DFT results

crystal, space group, case, functional, result, experimental value
AgF12Ga11O12, C2, -, r2SCAN+rVV10, formation enthalpy -2.30 eV/atom, -
Bi2Sn4SiO13, C2/c, (010) surface, r2SCAN+rVV10, surface energy σ 1.24 J/m2, -
Cu3PSe2S2, C2, -, DFT (r2SCAN), magnetization M 0.00 μB per atom, -
Mo7S2Ta2, I4/mmm, -, r2SCAN+rVV10, volume 16.1 Å^3/atom, -
BeGeN2, Pna21, -, hybrid DFT (HSE06), formation enthalpy -0.69 eV/atom, -
CaGeO3 perovskite, Pnma, -, DD-r2SCANH with spin-orbit coupling, calculated energy gap 5.01 eV, -
O2W(210), P42/mnm, -, r2SCAN+U, surface energy σ 1.77 J/m2, -
ClCs2F4O2Ta, Cmc21, -, r2SCAN+rVV10, rigidity modulus 6 GPa; modulus of elasticity 16 GPa, -
LiReO4, P42/nmc, -, DFT (r2SCAN), ρ_calc 4.82 g/cm^3; decomposition energy (negative if stable) 25 meV atom⁻¹; cohesive energy 5.39 eV/atom, LiReO4 (phase not stated): density = 4.61 g/cm³
SSn, Ama2, -, r2SCAN+rVV10, ρ_calc 5.13 g/cm^3; decomposition energy (negative if stable) 20 meV atom⁻¹; cohesive energy 3.77 eV/atom, "SSn (Pnma): cohesive energy = 682 kJ/mol, or 3.53 eV per atom (heats of formation); SSn (orthorhombic, Pnma): density = 5.08 g/cm³"
Mo6Se7, P1, -, DFT (r2SCAN), volume 24.0 Å^3/atom, -
AlLa2NO4Sr, I4/mcm, -, hybrid DFT (HSE06), magnetization M 0.00 μB per atom, -
CdHg2S3SeZn, Cm, -, DFT (r2SCAN), bulk elastic modulus 61 GPa, -
CoGa3Nb6(021), Amm2, -, DFT (r2SCAN), surface energy σ 2.28 J/m2, -
Ta2VB4, Immm, (114) surface, DFT (r2SCAN), workfunction 3.93 eV, -
CuLaSb(0001), P63/mmc, -, DFT (r2SCAN), workfunction 1.99 eV, -